DFT results

r2SCAN meta-GGA run on K2RuTe3O12 in R-3m finished: distance to the next valence band of its spin = 0.51 eV
r2SCAN+U run on Br₂CeI₄Na₃ in #5 finished: distance to the next valence band of its spin = 0.55 eV, distance to the valence top of the other spin = 0.55 eV
r2SCAN+U run on CsK2TiF6 in P21/c finished: distance to the next valence band of its spin = 0.00 eV
r2SCAN meta-GGA run on Cr₃Mg₂S₈Y in #166 finished: distance to the next valence band of its spin = 0.03 eV
r2SCAN meta-GGA run on BeCr₂S₄ in #227 finished: distance to the next valence band of its spin = 0.00 eV
r2SCAN+U+rVV10 run on CsCoCl₃ (cesium cobalt trichloride) in #194 finished: distance to the next valence band of its spin = 0.00 eV
r2SCAN+U run on Mn3Cr2Nb(PO4)6 in P1 finished: distance to the next valence band of its spin = 0.03 eV
r2SCAN+U run on O₉Sc₂V₄ in #13 finished: distance to the next valence band of its spin = 0.00 eV